Relaxed structures from a DFT study of Mo on Si's site at the Frank partial of interstitial type in Si (Fd-3m)

They can include metastable forms and reference structures, such as a clean host or a free molecule. Learned potentials proposed many of the starting structures, and made any amorphous part.

The defect in the dipole's cell (MoSi623, net moment 2 μB), relaxed in r2SCAN:
624
Lattice="20.0514 -20.3168 -0.0005 20.2121 20.3168 -0.0013 0 0 15.3992" pbc="T T T"
Si 25.358 -12.39 0.02
Si 18.649 -9.76 0.019
Si 14.111 -9.167 0.002
Si 20.898 -9.009 0.04
Si 14.13 -6.774 0.043
Si 25.557 6.785 0.041
Si 18.796 9.021 0.039
Si 25.571 9.178 0.001
Si 21.043 9.771 0.017
Si 14.337 12.402 0.02
Si 25.375 -10.047 0.059
Si 27.66 -9.516 0.103
Si 27.655 -7.134 0.12
Si 20.921 -6.658 0.081
Si 29.918 -6.551 0.132
Si 23.2 -5.969 0.102
Si 16.364 -5.899 0.07
Si 23.243 -3.593 0.142
Si 16.379 -3.517 0.12
Si 11.796 -2.812 0.121
Si 18.658 -2.738 0.131
Si 21.033 2.75 0.129
Si 27.893 2.825 0.119
Si 23.31 3.531 0.118
Si 16.449 3.606 0.141
Si 23.323 5.911 0.066
Si 16.493 5.982 0.101
Si 9.778 6.563 0.132
Si 18.771 6.67 0.079
Si 12.041 7.146 0.12
Si 12.042 9.528 0.103
Si 14.324 10.059 0.059
Si 29.936 -4.154 0.176
Si 25.529 -2.884 0.169
Si 18.708 -0.365 0.194
Si 20.983 0.378 0.194
Si 14.163 2.899 0.17
Si 9.758 4.166 0.177
Si 25.518 -0.462 0.28
Si 14.172 0.478 0.283
Si 11.913 -0.293 0.427
Si 27.778 0.307 0.425
Si 8.302 -1.339 1.472
Si 31.391 1.351 1.469
Si 6.015 -1.136 1.596
Si 33.678 1.148 1.593
Si 19.749 -19.149 1.745
Si 35.848 -1.945 1.735
Si 33.738 -1.114 1.651
Si 5.956 1.125 1.654
Si 3.846 1.956 1.736
Si 37.815 1.979 1.728
Si 22.091 18.349 1.729
Si 19.943 19.157 1.746
Si 17.562 -15.996 1.832
Si 19.757 -15.205 1.85
Si 6.385 -4.769 1.839
Si 8.502 -3.635 1.839
Si 31.187 3.647 1.836
Si 33.305 4.78 1.836
Si 22.131 16.007 1.833
Si 24.12 -16.061 1.866
Si 26.444 -13.251 1.943
Si 13.076 -13.211 1.864
Si 19.753 -12.874 1.893
Si 15.26 -12.234 1.884
Si 21.988 -12.143 1.919
Si 15.267 -9.877 1.924
Si 10.794 -9.577 1.884
Si 17.497 -9.019 1.937
Si 10.851 -7.197 1.886
Si 33.331 -4.729 1.895
Si 35.626 -4.244 1.867
Si 6.364 4.741 1.896
Si 28.833 7.208 1.884
Si 22.19 9.031 1.946
Si 28.875 9.587 1.886
Si 24.417 9.887 1.924
Si 17.705 12.155 1.918
Si 24.428 12.245 1.886
Si 19.939 12.884 1.896
Si 26.611 13.222 1.865
Si 13.252 13.262 1.944
Si 19.937 15.215 1.852
Si 28.746 -10.437 2.029
Si 22.011 -9.808 1.961
Si 24.288 -9.181 1.985
Si 31.001 -7.488 2.041
Si 24.308 -6.817 2.023
Si 17.516 -6.656 1.991
Si 26.588 -6.198 2.048
Si 12.973 -6.032 1.97
Si 19.779 -5.881 2.009
Si 12.964 -3.594 2.035
Si 24.465 2.748 2.05
Si 26.724 3.607 2.034
Si 19.912 5.893 2.008
Si 26.713 6.044 1.969
Si 13.107 6.211 2.049
Si 22.174 6.669 1.988
Si 15.387 6.829 2.023
Si 8.696 7.5 2.041
Si 15.41 9.192 1.986
Si 17.684 9.82 1.961
Si 10.959 10.449 2.03
Si 26.624 -3.79 2.084
Si 19.811 -3.518 2.051
Si 28.902 -3.146 2.136
Si 22.099 -2.787 2.07
Si 15.223 -2.733 2.05
Si 22.123 -0.41 2.126
Si 17.568 0.423 2.126
Si 17.593 2.799 2.069
Si 10.792 3.158 2.137
Si 19.88 3.53 2.05
Si 13.069 3.804 2.085
Si 15.302 -0.338 2.178
Si 24.389 0.352 2.178
Si 28.814 -0.707 2.425
Si 10.877 0.72 2.426
Si 8.827 -0.069 3.334
Si 30.865 0.08 3.331
Si 5.039 -1.928 3.543
Si 34.655 1.938 3.54
Si 32.538 -1.586 3.57
Si 2.884 -1.16 3.645
Si 36.81 1.171 3.642
Si 7.155 1.597 3.574
Si 20.763 -18.349 3.673
Si 36.846 -1.142 3.659
Si 2.849 1.153 3.661
Si 18.932 18.355 3.676
Si 20.836 -16.009 3.765
Si 23.05 -15.263 3.794
Si 16.465 -15.23 3.763
Si 16.427 -12.908 3.805
Si 23.081 -12.949 3.839
Si 18.64 -12.103 3.819
Si 11.934 -10.237 3.809
Si 18.653 -9.764 3.848
Si 14.087 -9.167 3.839
Si 9.704 -6.543 3.802
Si 5.182 -4.217 3.755
Si 9.726 -4.152 3.787
Si 32.248 -3.871 3.817
Si 7.446 3.882 3.819
Si 29.963 4.162 3.784
Si 34.509 4.228 3.752
Si 29.981 6.553 3.799
Si 32.114 7.715 3.791
Si 27.734 10.246 3.814
Si 21.049 12.111 3.825
Si 27.781 12.611 3.794
Si 23.262 12.919 3.807
Si 16.615 12.96 3.84
Si 23.226 15.241 3.764
Si 16.645 15.274 3.795
Si 18.861 16.012 3.772
Si 25.361 -12.391 3.868
Si 25.387 -10.048 3.901
Si 27.667 -9.516 3.949
Si 20.899 -9.007 3.888
Si 14.129 -6.774 3.892
Si 20.922 -6.658 3.93
Si 16.363 -5.892 3.916
Si 23.324 5.911 3.916
Si 18.771 6.67 3.929
Si 25.558 6.786 3.891
Si 18.796 9.021 3.889
Si 25.574 9.178 3.851
Si 21.043 9.771 3.867
Si 14.322 10.059 3.909
Si 14.336 12.402 3.87
Si 27.655 -7.134 3.969
Si 29.919 -6.551 3.981
Si 23.201 -5.969 3.951
Si 29.936 -4.154 4.026
Si 23.243 -3.593 3.992
Si 16.378 -3.513 3.968
Si 25.529 -2.884 4.018
Si 11.797 -2.813 3.97
Si 18.658 -2.738 3.98
Si 18.708 -0.365 4.044
Si 20.983 0.378 4.043
Si 21.033 2.75 3.979
Si 27.892 2.825 3.968
Si 14.163 2.896 4.019
Si 23.311 3.531 3.968
Si 16.45 3.605 3.991
Si 9.758 4.167 4.027
Si 16.493 5.981 3.951
Si 9.777 6.564 3.982
Si 12.041 7.146 3.97
Si 12.038 9.529 3.953
Si 25.518 -0.462 4.13
Si 14.173 0.475 4.131
Si 11.913 -0.294 4.276
Si 27.778 0.307 4.275
Si 8.302 -1.339 5.321
Si 31.39 1.35 5.318
Si 6.015 -1.136 5.446
Si 33.677 1.145 5.441
Si 33.737 -1.116 5.5
Si 5.955 1.126 5.504
Si 19.75 -19.146 5.596
Si 35.848 -1.944 5.585
Si 3.846 1.957 5.587
Si 37.815 1.98 5.578
Si 22.09 18.349 5.579
Si 19.944 19.159 5.596
Si 24.119 -16.06 5.717
Si 17.561 -15.994 5.682
Si 19.761 -15.215 5.692
Si 13.073 -13.213 5.712
Si 19.764 -12.885 5.727
Si 15.253 -12.236 5.73
Si 10.799 -9.577 5.739
Si 17.441 -9.011 5.725
Si 10.852 -7.198 5.737
Si 6.386 -4.769 5.689
Si 33.331 -4.729 5.745
Si 35.626 -4.244 5.717
Si 8.503 -3.636 5.689
Si 31.186 3.646 5.685
Si 6.363 4.741 5.747
Si 33.303 4.778 5.685
Si 28.835 7.209 5.735
Si 28.879 9.588 5.738
Si 24.429 12.245 5.735
Si 19.939 12.884 5.746
Si 26.612 13.222 5.715
Si 19.937 15.215 5.701
Si 22.131 16.008 5.683
Si 26.444 -13.25 5.794
Si 21.994 -12.144 5.767
Si 15.231 -9.881 5.76
Si 22.036 -9.81 5.793
Si 24.307 -9.18 5.825
Si 17.516 -6.65 5.84
Si 12.973 -6.032 5.82
Si 26.714 6.045 5.819
Si 22.174 6.669 5.837
Si 22.191 9.031 5.795
Si 15.409 9.192 5.836
Si 17.683 9.82 5.811
Si 24.419 9.887 5.773
Si 17.705 12.155 5.768
Si 13.252 13.262 5.794
Si 28.743 -10.437 5.881
Si 31 -7.488 5.891
Si 24.309 -6.816 5.872
Si 26.589 -6.197 5.898
Si 19.781 -5.883 5.858
Si 26.625 -3.789 5.933
Si 12.965 -3.595 5.885
Si 19.811 -3.519 5.901
Si 22.1 -2.786 5.919
Si 15.225 -2.735 5.902
Si 24.465 2.749 5.9
Si 17.593 2.799 5.919
Si 19.88 3.53 5.9
Si 26.725 3.608 5.884
Si 13.069 3.803 5.934
Si 19.913 5.893 5.857
Si 13.107 6.21 5.898
Si 15.386 6.829 5.872
Si 8.695 7.5 5.892
Si 10.956 10.449 5.882
Si 28.903 -3.145 5.986
Si 22.123 -0.41 5.976
Si 15.302 -0.339 6.029
Si 17.569 0.422 5.976
Si 24.39 0.353 6.027
Si 10.792 3.158 5.987
Si 28.815 -0.706 6.275
Si 10.878 0.72 6.276
Si 8.827 -0.069 7.184
Si 30.866 0.08 7.182
Si 5.038 -1.927 7.393
Si 32.538 -1.585 7.421
Si 7.155 1.597 7.424
Si 34.652 1.932 7.39
Si 20.761 -18.341 7.526
Si 2.883 -1.158 7.495
Si 36.846 -1.142 7.509
Si 2.847 1.155 7.511
Si 36.81 1.171 7.492
Si 18.932 18.355 7.526
Si 20.833 -15.998 7.621
Si 23.05 -15.261 7.645
Si 16.454 -15.24 7.613
Si 5.182 -4.216 7.604
Si 9.726 -4.152 7.637
Si 29.964 4.164 7.635
Si 34.501 4.219 7.602
Si 29.984 6.555 7.65
Si 32.119 7.717 7.643
Si 27.782 12.611 7.644
Si 23.226 15.241 7.614
Si 16.645 15.274 7.645
Si 18.861 16.013 7.622
Si 16.408 -12.919 7.655
Si 23.082 -12.947 7.69
Si 25.361 -12.39 7.72
Si 18.635 -12.164 7.659
Si 11.946 -10.235 7.665
Mo 18.652 -9.728 7.728
Si 14.102 -9.164 7.701
Si 21 -8.986 7.742
Si 14.129 -6.773 7.742
Si 9.704 -6.543 7.652
Si 32.248 -3.871 7.667
Si 7.446 3.882 7.669
Si 25.558 6.786 7.741
Si 18.796 9.021 7.738
Si 25.575 9.178 7.701
Si 21.044 9.771 7.717
Si 27.734 10.246 7.665
Si 21.049 12.111 7.674
Si 14.336 12.402 7.72
Si 23.262 12.919 7.656
Si 16.615 12.96 7.69
Si 25.377 -10.047 7.759
Si 27.661 -9.516 7.803
Si 27.655 -7.133 7.82
Si 20.932 -6.639 7.782
Si 29.918 -6.551 7.831
Si 23.212 -5.955 7.802
Si 16.363 -5.899 7.77
Si 23.25 -3.583 7.842
Si 16.378 -3.519 7.819
Si 11.797 -2.813 7.82
Si 18.658 -2.74 7.83
Si 21.033 2.75 7.829
Si 27.894 2.827 7.819
Si 23.311 3.531 7.818
Si 16.449 3.605 7.841
Si 23.324 5.911 7.766
Si 16.493 5.981 7.8
Si 9.777 6.564 7.832
Si 18.771 6.67 7.779
Si 12.04 7.146 7.82
Si 12.038 9.529 7.803
Si 14.322 10.059 7.758
Si 29.936 -4.154 7.876
Si 25.535 -2.877 7.868
Si 18.708 -0.367 7.893
Si 20.983 0.378 7.893
Si 14.163 2.896 7.868
Si 9.758 4.167 7.877
Si 25.521 -0.457 7.98
Si 14.173 0.475 7.981
Si 11.914 -0.294 8.126
Si 27.78 0.31 8.125
Si 8.302 -1.339 9.171
Si 31.391 1.351 9.169
Si 6.015 -1.136 9.296
Si 33.678 1.145 9.295
Si 19.749 -19.146 9.446
Si 35.848 -1.944 9.435
Si 33.738 -1.116 9.352
Si 5.955 1.126 9.354
Si 3.846 1.957 9.437
Si 37.815 1.982 9.428
Si 22.09 18.35 9.429
Si 19.944 19.159 9.446
Si 17.561 -15.992 9.532
Si 6.386 -4.769 9.539
Si 8.503 -3.636 9.539
Si 31.186 3.647 9.537
Si 33.303 4.779 9.537
Si 22.131 16.008 9.533
Si 24.119 -16.06 9.567
Si 19.759 -15.204 9.555
Si 13.075 -13.211 9.566
Si 26.444 -13.25 9.645
Si 19.759 -12.869 9.601
Si 15.256 -12.235 9.588
Si 21.993 -12.141 9.617
Si 15.235 -9.879 9.634
Si 10.8 -9.577 9.59
Si 10.852 -7.198 9.587
Si 33.331 -4.729 9.595
Si 35.626 -4.244 9.566
Si 6.363 4.741 9.597
Si 28.835 7.209 9.585
Si 22.191 9.031 9.645
Si 28.88 9.588 9.589
Si 24.419 9.887 9.623
Si 17.705 12.155 9.618
Si 24.429 12.245 9.585
Si 19.939 12.884 9.595
Si 26.612 13.222 9.564
Si 13.252 13.262 9.644
Si 19.937 15.215 9.551
Si 28.743 -10.437 9.732
Si 22.042 -9.807 9.68
Si 24.312 -9.179 9.699
Si 17.439 -8.989 9.726
Si 31 -7.488 9.741
Si 24.311 -6.815 9.724
Si 17.51 -6.634 9.701
Si 26.59 -6.196 9.748
Si 12.973 -6.032 9.671
Si 19.78 -5.88 9.711
Si 12.965 -3.595 9.736
Si 24.465 2.749 9.75
Si 19.88 3.53 9.75
Si 26.725 3.608 9.734
Si 19.913 5.893 9.707
Si 26.715 6.045 9.669
Si 13.107 6.21 9.748
Si 22.174 6.669 9.687
Si 15.386 6.829 9.722
Si 8.695 7.5 9.742
Si 15.409 9.192 9.685
Si 17.683 9.82 9.66
Si 10.956 10.449 9.731
Si 26.626 -3.788 9.784
Si 19.812 -3.517 9.752
Si 28.903 -3.144 9.836
Si 22.1 -2.785 9.769
Si 15.225 -2.734 9.752
Si 22.124 -0.409 9.826
Si 17.568 0.422 9.825
Si 17.593 2.799 9.768
Si 10.792 3.158 9.837
Si 13.069 3.803 9.784
Si 15.302 -0.339 9.879
Si 24.39 0.354 9.878
Si 28.815 -0.706 10.125
Si 10.878 0.72 10.126
Si 8.827 -0.069 11.033
Si 30.866 0.081 11.032
Si 5.038 -1.927 11.243
Si 34.655 1.939 11.24
Si 32.538 -1.585 11.272
Si 2.884 -1.159 11.345
Si 36.81 1.172 11.342
Si 7.155 1.597 11.274
Si 20.762 -18.344 11.376
Si 36.846 -1.142 11.359
Si 2.848 1.154 11.361
Si 18.932 18.355 11.375
Si 20.835 -16.003 11.474
Si 23.05 -15.262 11.496
Si 16.465 -15.229 11.463
Si 16.428 -12.907 11.506
Si 23.08 -12.948 11.539
Si 18.64 -12.098 11.524
Si 11.935 -10.237 11.522
Si 9.704 -6.543 11.502
Si 5.182 -4.217 11.454
Si 9.726 -4.152 11.487
Si 32.249 -3.871 11.518
Si 7.446 3.882 11.518
Si 29.963 4.163 11.485
Si 34.509 4.229 11.451
Si 29.982 6.553 11.5
Si 32.115 7.716 11.494
Si 27.734 10.246 11.515
Si 21.049 12.111 11.524
Si 27.781 12.611 11.494
Si 23.262 12.919 11.506
Si 16.615 12.96 11.54
Si 23.226 15.241 11.463
Si 16.645 15.274 11.494
Si 18.861 16.013 11.471
Si 25.361 -12.39 11.571
Si 25.389 -10.048 11.618
Si 18.652 -9.759 11.587
Si 14.089 -9.166 11.564
Si 20.9 -9.006 11.59
Si 14.128 -6.772 11.593
Si 20.922 -6.656 11.631
Si 16.359 -5.882 11.629
Si 23.324 5.912 11.616
Si 16.493 5.981 11.65
Si 18.771 6.67 11.629
Si 25.558 6.786 11.59
Si 18.796 9.021 11.588
Si 25.575 9.178 11.551
Si 21.043 9.771 11.566
Si 14.322 10.059 11.608
Si 14.336 12.402 11.569
Si 27.669 -9.516 11.658
Si 27.656 -7.133 11.67
Si 29.919 -6.551 11.682
Si 23.202 -5.968 11.651
Si 29.937 -4.153 11.726
Si 23.244 -3.592 11.691
Si 16.376 -3.506 11.676
Si 25.53 -2.883 11.718
Si 11.797 -2.813 11.67
Si 18.658 -2.736 11.681
Si 18.708 -0.364 11.744
Si 20.983 0.379 11.743
Si 21.033 2.751 11.679
Si 27.892 2.825 11.669
Si 14.163 2.897 11.718
Si 23.311 3.531 11.668
Si 16.45 3.605 11.69
Si 9.758 4.167 11.727
Si 9.777 6.564 11.682
Si 12.041 7.146 11.67
Si 12.038 9.529 11.653
Si 25.518 -0.461 11.83
Si 14.173 0.475 11.831
Si 11.914 -0.294 11.976
Si 27.778 0.307 11.975
Si 8.302 -1.339 13.021
Si 31.391 1.351 13.019
Si 6.015 -1.136 13.146
Si 33.679 1.148 13.143
Si 33.738 -1.114 13.201
Si 5.956 1.125 13.204
Si 19.749 -19.148 13.296
Si 35.848 -1.944 13.284
Si 3.846 1.957 13.286
Si 37.815 1.98 13.278
Si 22.091 18.349 13.279
Si 19.944 19.158 13.296
Si 24.12 -16.061 13.417
Si 17.562 -15.995 13.382
Si 19.756 -15.203 13.4
Si 13.077 -13.21 13.414
Si 19.753 -12.872 13.443
Si 15.26 -12.233 13.435
Si 10.794 -9.577 13.445
Si 10.85 -7.197 13.438
Si 6.385 -4.769 13.388
Si 33.332 -4.729 13.445
Si 35.627 -4.244 13.416
Si 8.502 -3.635 13.388
Si 31.188 3.647 13.386
Si 6.364 4.741 13.447
Si 33.306 4.781 13.386
Si 28.834 7.208 13.435
Si 28.876 9.587 13.441
Si 24.428 12.245 13.435
Si 19.939 12.884 13.445
Si 26.611 13.222 13.414
Si 19.937 15.215 13.401
Si 22.131 16.007 13.383
Si 26.444 -13.25 13.495
Si 21.988 -12.142 13.466
Si 15.268 -9.876 13.473
Si 22.012 -9.807 13.511
Si 24.288 -9.18 13.537
Si 17.498 -9.017 13.507
Si 17.516 -6.655 13.54
Si 12.972 -6.032 13.522
Si 26.714 6.045 13.519
Si 22.174 6.669 13.537
Si 22.19 9.031 13.494
Si 15.409 9.192 13.535
Si 17.684 9.82 13.51
Si 24.417 9.887 13.472
Si 17.705 12.155 13.467
Si 13.252 13.262 13.494
Si 28.747 -10.437 13.584
Si 31.001 -7.488 13.591
Si 24.308 -6.816 13.573
Si 26.588 -6.198 13.598
Si 19.779 -5.88 13.559
Si 26.624 -3.79 13.633
Si 12.964 -3.594 13.586
Si 19.811 -3.517 13.601
Si 22.099 -2.786 13.619
Si 15.222 -2.729 13.606
Si 24.465 2.749 13.599
Si 17.593 2.8 13.619
Si 19.88 3.53 13.6
Si 26.725 3.608 13.584
Si 13.07 3.803 13.633
Si 19.912 5.894 13.557
Si 13.107 6.211 13.598
Si 15.387 6.829 13.572
Si 8.696 7.5 13.592
Si 10.959 10.449 13.583
Si 28.902 -3.145 13.686
Si 22.123 -0.41 13.675
Si 15.301 -0.335 13.731
Si 17.568 0.423 13.676
Si 24.389 0.353 13.727
Si 10.792 3.158 13.686
Si 28.815 -0.707 13.975
Si 10.878 0.72 13.975
Si 8.828 -0.07 14.883
Si 30.866 0.081 14.881
Si 5.038 -1.927 15.093
Si 32.538 -1.585 15.12
Si 7.156 1.596 15.123
Si 34.655 1.939 15.09
Si 20.762 -18.344 15.225
Si 2.884 -1.159 15.194
Si 36.846 -1.143 15.209
Si 2.848 1.154 15.21
Si 36.81 1.171 15.192
Si 18.932 18.353 15.225
Si 20.833 -16.001 15.32
Si 23.049 -15.261 15.344
Si 16.466 -15.229 15.313
Si 5.182 -4.217 15.304
Si 9.725 -4.151 15.337
Si 29.964 4.163 15.334
Si 34.51 4.228 15.301
Si 29.983 6.554 15.349
Si 32.118 7.716 15.342
Si 27.78 12.611 15.344
Si 23.226 15.241 15.313
Si 16.645 15.274 15.344
Si 18.861 16.012 15.321
Si 16.429 -12.907 15.355
Si 23.078 -12.947 15.389
Si 18.642 -12.1 15.372
Si 11.948 -10.236 15.365
Si 9.702 -6.541 15.352
Si 32.248 -3.87 15.367
Si 7.447 3.881 15.368
Si 27.728 10.247 15.364
Si 21.049 12.111 15.374
Si 23.262 12.919 15.356
Si 16.615 12.96 15.39
